Calculated properties

formula & space group & case & method & E_vac − E_VBM [eV] \\
\hline
ordered In0.5Ga0.5As0.5P0.5 & P3m1, no. 156 & (11-20) surface, 6.2 Å slab & r²SCAN+D4 & 5.62 \\